Calculated properties

Formula & System & Theory & Remark & Result \\
\hline
a-In–Ga–Zn–O with cation ratio In:Ga:Zn = 1:4:1 & In atom (bonded to 5 O and 1 H; to 6 O without the defect; 2.21 Å from the defect) at an O vacancy holding one H (charge +1; as H on metal; the missing O was bonded to 1 In, 1 Ga and 2 Zn; nearest metals Zn at 1.9 Å, Zn at 1.9 Å, In at 2.2 Å, Ga at 2.5 Å and Ga at 3.6 Å) & LAK on r²SCAN geometries & such values missed their lab check, which had only other elements; a learned potential made the glass & quadrupole coupling C_Q of ¹¹⁵In 256 MHz \\
non-crystalline In-Ga oxide of metal composition In:Ga = 1:2 & In atom (bonded to 5 O; 2.94 Å from the defect) at an O vacancy (charge +2; the missing O was bonded to 2 In and 1 Ga; nearest metals In at 2.1 Å, Ga at 2.2 Å, In at 2.5 Å, In at 2.9 Å and In at 3.1 Å) & DFT-r2SCAN & such values missed their lab check, which had only other elements; a learned potential made the glass; includes a lasting rearrangement of the glass & quadrupole coupling C_Q of ¹¹⁵In 141 MHz; field-gradient asymmetry η 0.62 \\
amorphous In-Zn oxide (In:Zn = 2:1) & In atom (bonded to 5 O; 3.49 Å from the defect) at an O vacancy (charge +2; the missing O was bonded to 3 In; nearest metals In at 2.0 Å, In at 2.5 Å, In at 3.4 Å, In at 3.5 Å and In at 3.7 Å) & LAK on r²SCAN geometries & such values missed their lab check, which had only other elements; a learned potential made the glass & quadrupole coupling C_Q of ¹¹⁵In -123 MHz \\
amorphous In-Ga-Zn oxide (In:Ga:Zn = 3:1:1) & In atom (bonded to 5 O at 2.03 to 2.35 Å), defect-free, quenched sample 8 & r²SCAN with semicore states & such values missed their lab check, which had only other elements; a learned potential made the glass & quadrupole coupling C_Q of ¹¹⁵In 318 MHz \\
amorphous In-Ga oxide (In:Ga = 1:1) & In atom (bonded to 6 O at 2.09 to 2.51 Å), defect-free, quenched sample 8 & r²SCAN with semicore states & such values missed their lab check, which had only other elements; a learned potential made the glass; the sign means little, as η is near 1 & quadrupole coupling C_Q of ¹¹⁵In -205 MHz \\
non-crystalline In-Ga oxide of metal composition In:Ga = 2:1 & In atom (with a share of the trapped electrons; neighbours O at 2.14, 2.29, 2.37 and 2.49 Å; H at 2.03 Å; nearest metal Ga at 2.77 Å; 1.65 Å from the defect) at an O vacancy holding one H (charge -1; as H on metal; the missing O was bonded to 1 In and 2 Ga; nearest metals In at 1.7 Å, Ga at 1.9 Å, Ga at 2.4 Å, In at 3.2 Å and Ga at 3.4 Å) & DFT-r2SCAN & such values missed their lab check, which had only other elements; a learned potential made the glass; it may ionize in a larger cell; metals trap two of the electrons, and in HSE06 such forms are almost never as stable as charge +1 & quadrupole coupling C_Q of ¹¹⁵In -236 MHz; field-gradient asymmetry η 0.77 \\
amorphous In-Ga oxide (In:Ga = 3:1) & In atom (neighbours O at 2.03, 2.04, 2.05 and 2.10 Å; nearest metal Ga at 3.14 Å; 2.17 Å from the defect) at an O vacancy (charge +2; the missing O was bonded to 3 In; nearest metals In at 2.2 Å, In at 2.3 Å, In at 2.4 Å, Ga at 3.6 Å and Ga at 3.8 Å) & LAK on r²SCAN geometries & such values missed their lab check, which had only other elements; a learned potential made the glass; includes a lasting rearrangement of the glass & quadrupole coupling C_Q of ¹¹⁵In 179 MHz; field-gradient asymmetry η 0.79 \\
a-In–Ga–Zn–O with cation ratio In:Ga:Zn = 3:2:1 & In atom (with a share of the trapped electrons; neighbours O at 2.11, 2.13 and 2.18 Å; nearest metal In at 2.88 Å; 3.01 Å from the defect) at interstitial H (charge -1; as a hydroxyl; nearest metals Ga at 2.6 Å, In at 2.7 Å, In at 2.8 Å, In at 3.0 Å and In at 3.4 Å) & HSE06 on r²SCAN geometries & such values missed their lab check, which had only other elements; a learned potential made the glass; it may ionize in a larger cell; metals trap two of the electrons, and in HSE06 such forms are almost never as stable as charge +1 & quadrupole coupling C_Q of ¹¹⁵In 174 MHz; field-gradient asymmetry η 0.17 \\
non-crystalline In-Zn oxide of metal composition In:Zn = 5:1 & In atom (bonded to 5 O at 2.05 to 2.23 Å), pristine structure from quench run 5 & LAK on r²SCAN geometries & such values missed their lab check, which had only other elements; a learned potential made the glass; the sign means little, as η is near 1 & quadrupole coupling C_Q of ¹¹⁵In 254 MHz \\
a-In–Ga–Zn–O with cation ratio In:Ga:Zn = 4:1:1 & In atom (with a share of the trapped electrons; neighbours O at 2.13, 2.18, 2.19, 2.28 and 2.36 Å; nearest metal In at 2.92 Å; 2.16 Å from the defect) at an O vacancy (charge 0; the missing O was bonded to 4 In; nearest metals In at 1.9 Å, In at 2.2 Å, In at 2.3 Å, In at 2.7 Å and In at 3.9 Å) & DFT-r2SCAN & such values missed their lab check, which had only other elements; a learned potential made the glass & quadrupole coupling C_Q of ¹¹⁵In 203 MHz; field-gradient asymmetry η 0.49 \\
non-crystalline In-Zn oxide of metal composition In:Zn = 1:2 & In atom (bonded to 5 O; 3.61 Å from the defect) at an O vacancy (charge +2; the missing O was bonded to 2 In and 2 Zn; nearest metals Zn at 2.2 Å, In at 2.5 Å, In at 2.6 Å, Zn at 2.7 Å and Zn at 3.1 Å) & LAK on r²SCAN geometries & such values missed their lab check, which had only other elements; a learned potential made the glass & quadrupole coupling C_Q of ¹¹⁵In -76 MHz \\
non-crystalline In-Zn oxide of metal composition In:Zn = 1:1 & In atom (bonded to 6 O; 2.65 Å from the defect) at interstitial H (charge -1; as H on metal; nearest metals In at 1.9 Å, In at 2.0 Å, In at 2.6 Å, In at 3.2 Å and In at 3.5 Å) & HSE06 on r²SCAN geometries & such values missed their lab check, which had only other elements; a learned potential made the glass; usually not the lowest form at this charge & quadrupole coupling C_Q of ¹¹⁵In -96 MHz \\